crystal  system  theory  remark  net Mo atom uptake per ALD cycle at 200 °C [atoms/nm²]  net Mo atom uptake per ALD cycle at 300 °C [atoms/nm²]  net Mo atom uptake per ALD cycle at 400 °C [atoms/nm²]
two-step molybdenum thermal ALD on a Mo(110) substrate with a MoO2(acac)2–B2H6 pulse sequence  doses: 10 Pa for 2 s then 100 Pa for 10 s, with 5 s purges, acac: acetylacetonate  a mean-field microkinetic model on RPBE//rev-vdW-DF2 (worse than guessing on published processes)  this model missed its lab check; the model has no sink for the precursor's carbon, so any that stays limits growth; no growth of Mo, with solid B favoured; that may be false, as this functional puts deposition too far uphill  0.00  0.00  0.00